First-principles data

La3RuZn2 (P4/mmm) by rev-vdW-DF2 → formation energy -0.22 eV/atom
CdSiPBi (I2_12_12_1) by DFT-LDA → formation energy 0.10 eV/atom
Zr4GaSnC2 (P-6m2) by DFT (PBEsol) → formation energy -0.86 eV/atom
Pb2Zn2SeSTe2 (Pm) by BLYP → formation energy -0.53 eV/atom
Pt5Tl (Cmmm) by PET-OMat-S (machine-learned potential) → formation energy 0.01 eV/atom
A15 Nb3Bi by HSE06 hybrid DFT (remark: doubtful: it includes the strain energy of another functional's geometry) → formation energy -0.13 eV/atom
In3Al2PAs4 (R3m) by r2SCAN meta-GGA → formation energy -0.46 eV/atom
PdIn2 (I4/mcm) by DFT (PBEsol) → formation energy -0.42 eV/atom
Ga3Al3As2Sb4 (P3m1) by DFT-LDA → formation energy -0.15 eV/atom
strontium dithionate (R3) by MACE-MPA-0+D3(BJ) (machine-learned potential) → formation energy -1.96 eV/atom
Mo3Cu (Immm) by r2SCAN+SOC → formation energy 0.28 eV/atom
ZrVCSi (P-3m1) by rVV10 → formation energy -0.53 eV/atom
FeMn3Al4 (P4/mmm) by DFT (PBEsol) (remark: doubtful: it relaxed to a cell whose proportions differ from the given one's by over 8%) → formation energy -0.26 eV/atom
Ag2PbSnCl6 (R3) by DFT (PBEsol) → formation energy -0.84 eV/atom
PdZnIn4 (P4/mmm) by DFT (PBEsol) → formation energy -0.20 eV/atom
L12 TaRh3 by RPA@r2SCAN → formation energy -0.62 eV/atom
Zr3In (Pm-3n) by PET-OMAD-S (machine-learned potential) → formation energy -0.26 eV/atom
KBaSeCl (P4/mmm) by r2SCAN meta-GGA → formation energy -2.26 eV/atom
ordered Rb0.5Cs0.5O3 (Cmmm) by r2SCAN meta-GGA → formation energy -0.62 eV/atom
Mg3Zn4S7 (R3m) by r2SCAN meta-GGA → formation energy -1.27 eV/atom
Ca4GaSn (P4/mmm) by DFT (PBEsol) → formation energy -0.41 eV/atom
ZnZr3 (Pmmn) by SCAN (remark: doubtful: it includes the strain energy of another functional's geometry) → formation energy -0.12 eV/atom
TaB2F8 (C2/m) by DFT-LDA (remark: doubtful: it includes the strain energy of another functional's geometry) → formation energy -2.49 eV/atom
PdTeSe (Pmn2_1) by HSE06 hybrid DFT (remark: doubtful: it includes the strain energy of another functional's geometry) → formation energy -0.31 eV/atom
Sc2ZrN2 (R-3m) by vdW-DF3-opt2 → formation energy -1.72 eV/atom
HgZn3SeS3 (Pmm2) by WC (remark: doubtful: it includes the strain energy of another functional's geometry) → formation energy -0.61 eV/atom
Hf2ZrCuN (P4/mmm) by r2SCAN-L → formation energy -0.73 eV/atom
TaWMoC3 (R3) by vdW-DF2 → formation energy -0.15 eV/atom
Ga3AlNAs3 (P3m1) by r2SCAN meta-GGA → formation energy -0.28 eV/atom
Rb2CaThSe4 (P2/m) by PET-OMat-S (machine-learned potential) → formation energy -1.68 eV/atom
ZrAlC2 (P4/mmm) by revTPSS → formation energy -0.12 eV/atom
AuIn2Sn2Sb (R-3m) by optPBE-vdW → formation energy -0.03 eV/atom